{"formula": "Ag2ZnSiS2Se2", "sg": "No. 42", "xc": "DFT-r2SCAN", "lowest optical phonon frequency at Γ (imaginary shown as negative) [cm^-1]": 40.14}